{"formula": "orthorhombic AlBN₂", "sg": "Pmc2₁, #26", "xc": "HSE06@PBE", "calculated largest energy gap near the Fermi level [eV]": 5.390, "calculated gap between the highest occupied and lowest unoccupied levels [eV]": 5.390}